formula  symmetry  system  functional  remark  result
(010) IrCeSb surface  Pnma, no. 62  film thickness 4.5 Å  r2SCAN+SOC  doubtful: it includes the strain energy of another functional's geometry  surface energy σ 1.06 J/m^2
BaSi<sub>2</sub>  Pnma, no. 62  Rh at the Si position (Rh<sub>Si</sub>) (site 2 of 3), substitution level 1/16  DFT (LDA)  -  calculated energy gap between occupied and unoccupied states 0.000 eV
BaBi4O6Cl2  I4/mmm  I substituting for Cl, 1 in 4  DFT-r2SCAN  doubtful: it includes the strain energy of another functional's geometry  substitution energy 0.86 eV
(100) Ru<sub>3</sub>W surface  I4/mmm, no. 139  film thickness 7.6 Å  AM05  doubtful: it includes the strain energy of another functional's geometry  surface energy σ 3.57 J/m^2
InPd<sub>4</sub>La<sub>2</sub>Ge<sub>3</sub>  P-4m2, no. 115  neutral O interstitial defect (O<sub>i</sub>), calculated in a cell of 30 atoms  DFT-r2SCAN  -  D(E) averaged from about 0.4 eV below to about 0.4 eV above E<sub>F</sub> 0.477 states/eV per atom
La2PbI2  P-3m1  -  HSE06+D3(BJ)  -  calculated max. energy gap near E<sub>F</sub> 0.329 eV; calculated energy gap between occupied and unoccupied states 0.329 eV
In3Ga3SeTe5  Cm  sheet, 1 layer  PBEsol+D3(BJ)  doubtful: it includes the strain energy of another functional's geometry  E<sub>f</sub> -0.13 eV atom⁻¹
SnV<sub>3</sub>  P4/mmm, no. 123  neutral vanadium vacancy (Vac<sub>V</sub>) (site 1 of 2), calculated in a cell of 32 atoms  DFT-r2SCAN  -  mean radial shift ⟨Δr⟩ of the defect's first neighbours (negative if inward) -0.064 angstrom; maximum atomic displacement in the host lattice 0.155 angstrom
eulytite (Bi<sub>4</sub>Si<sub>3</sub>O<sub>12</sub>)  -  Hf at the Bi position (Hf<sub>Bi</sub>), substitution level 1/8  DFT-PBEsol  -  total magnetic moment per cell 1 μ_B; largest local magnetic moment (spin contribution) 0.056 μ_B
NbS<sub>2</sub>Br<sub>2</sub>  -  I at the Br position (I<sub>Br</sub>) in a sheet, substitution level 1/12  r2SCAN+D3(BJ)-ATM  -  electron affinity (EA) 3.96 eV
V2WSi2  P4/mbm  -  DFT-PBEsol  -  wavenumber of the lowest-lying optical phonon at the Brillouin zone centre (negative if imaginary) 97.06 cm^-1
MoRh2  Pnma  (001) surface, 12.3 Å film  DFT-PBEsol  -  D(E) averaged from about 0.2 eV below to about 0.2 eV above E<sub>F</sub> 0.753 states/eV per atom
NbTi<sub>5</sub>C<sub>2</sub>N<sub>4</sub>  P3m1, no. 156  neutral Nb antisite on the Ti site (Nb<sub>Ti</sub>) (site 4 of 5), pure-element reservoirs, 48-atom supercell  DFT-PBEsol  -  energy of formation 1.38 eV
MgGePAs  I212121  -  PET-MAD-S 1.6 (machine-learned potential)  -  mean atomic volume 23.4 Å3/atom
Al<sub>3</sub>Cu<sub>4</sub>W  -  (110) film, thickness ≈ 8 Å, Pt substituted for the outermost Al  DFT-PBEsol  -  D(E) averaged from about 0.2 eV below to about 0.2 eV above E<sub>F</sub> 0.476 states/eV per atom
ordered AlP<sub>0.125</sub>As<sub>0.375</sub>Sb<sub>0.5</sub>  Pm, no. 6  In at the Al position (In<sub>Al</sub>) (site 7 of 8), substitution level 1/16  DFT-r2SCAN  -  calculated max. energy gap near E<sub>F</sub> 0.926 eV; calculated energy gap between occupied and unoccupied states 0.926 eV